First-principles data

scalar-relativistic r2SCAN run on isolated neutral Si–Cu diatomic system, putative electronic ground state finished: highest occupied orbital eigenvalue ε_H at 0.2 Å = -3.93 eV, highest occupied orbital eigenvalue ε_H at 0.25 Å = -3.36 eV, highest occupied orbital eigenvalue ε_H at 0.3 Å = -3.23 eV, highest occupied orbital eigenvalue ε_H at 0.35 Å = -2.96 eV, highest occupied orbital eigenvalue ε_H at 0.4 Å = -4.56 eV, highest occupied orbital eigenvalue ε_H at 0.45 Å = -5.99 eV
scalar-relativistic r2SCAN run on isolated neutral S–In diatomic system, putative electronic ground state finished: highest occupied orbital eigenvalue ε_H at 0.7 Å = -3.41 eV, highest occupied orbital eigenvalue ε_H at 0.8 Å = -3.33 eV, highest occupied orbital eigenvalue ε_H at 0.9 Å = -3.57 eV, highest occupied orbital eigenvalue ε_H at 1 Å = -3.77 eV, highest occupied orbital eigenvalue ε_H at 1.1 Å = -3.94 eV, highest occupied orbital eigenvalue ε_H at 1.2 Å = -4.15 eV
scalar-relativistic r2SCAN run on isolated neutral K–Y diatomic system, putative electronic ground state finished: highest occupied orbital eigenvalue ε_H at 2 Å = -2.60 eV, highest occupied orbital eigenvalue ε_H at 2.2 Å = -2.78 eV, highest occupied orbital eigenvalue ε_H at 2.4 Å = -2.84 eV, highest occupied orbital eigenvalue ε_H at 2.6 Å = -2.77 eV, highest occupied orbital eigenvalue ε_H at 2.8 Å = -2.64 eV, highest occupied orbital eigenvalue ε_H at 3 Å = -2.50 eV
scalar-relativistic r2SCAN run on isolated neutral Tc–Ag diatomic system, putative electronic ground state finished: highest occupied orbital eigenvalue ε_H at 0.35 Å = -4.14 eV, highest occupied orbital eigenvalue ε_H at 0.4 Å = -4.82 eV, highest occupied orbital eigenvalue ε_H at 0.45 Å = -4.22 eV, highest occupied orbital eigenvalue ε_H at 0.5 Å = -4.35 eV, highest occupied orbital eigenvalue ε_H at 0.6 Å = -4.61 eV, highest occupied orbital eigenvalue ε_H at 0.7 Å = -3.72 eV